{"formula": "4H-SiC", "sg": "P63mc", "case": "vanadium (V, which isn't a vacancy) on Si's site next to a vacancy of Si, on the hexagonal site of Si and the quasi-cubic site of Si, net spin 1 μB at charge -2 and 0 μB at charge -3", "xc": "HSE06", "remark": "the spin is unsure; may be a broken-symmetry spin state; such barriers missed their lab check, and real ones can be far lower", "classical capture barrier from the configuration-coordinate curves (electron capture at charge -2) [eV]": 0.01, "Marcus capture barrier (electron capture at charge -2) [eV]": 0.01}
{"formula": "beta-Ga2O3", "sg": "C2/m", "case": "S on O's site next to a vacancy of O, on the O site with 3 Ga neighbours at a mean 1.91 Å and the O site with 3 Ga neighbours at a mean 1.91 Å, net spin 1 μB at charge +1 and 0 μB at charge 0, in a metastable form at charge 0", "xc": "HISS", "remark": "one charge is never the lowest (negative U); one vibration describes it poorly; such barriers missed their lab check, and real ones can be far lower", "classical capture barrier from the configuration-coordinate curves (electron capture at charge +1) [eV]": 0.03, "Marcus capture barrier (electron capture at charge +1) [eV]": 0.00}